Calculated properties

According to r²SCAN+rVV10, a single Mo adatom on Cu(111) with a quarter monolayer of I (remark: the adatom is only metastable, as it can enter the surface; the adatom is metastable, as it's lower once it enters or rearranges the surface; the added element's arrangement is assumed) has a shortest interatomic distance to Cu at the equilibrium adsorption site (lowest in energy) of 2.46 angstrom, a had at the global-minimum site (zero at the clean surface's outermost atom) of -0.16 angstrom, a q_Bader at the most stable adsorption site of 0.80 e and an absolute Hirshfeld spin moment of the adatom at its most stable site of 3.03 Bohr magnetons.